At the r²SCAN + Boltzmann transport with a constant relaxation time level, hexagonal barium titanium trisulfide (P6$_3$/mmc) (r2SCAN structure) (remark: this method missed its lab check on Hall coefficients for a constant mean free path; its Fermi surface is small, so slight doping could change this greatly; it has a gap, or nearly one, in some functional, so may be no metal; a component's sign depends on the scattering that is assumed; may not be converged) shows an ordinary R$_H$ (B ∥ a, B → 0, 295 K) of -242 ×10⁻¹⁰ m³/C, a normal Hall coefficient at 295 K in a weak magnetic field parallel to c (negative for n-type conduction) of -137 ×10⁻¹⁰ m³/C and a 295 K ordinary Hall coeff. (low field, avg. over directions, − for electrons, + for holes) of -207 ×10⁻¹⁰ m³/C.
According to RPBE + Boltzmann transport with electron-phonon scattering, GaLi$_2$Pd (F$\bar{4}$3m) (remark: the same calculation in r2SCAN missed its lab check on Hall coefficients for a constant mean free path) has a normal Hall coefficient at 295 K (low field, negative for n-type conduction) of 0.883 ×10⁻¹⁰ m³/C and a μ$_{Hall}$ (T = 295 K, e-ph scattering only) of 9.1 cm²/(V s).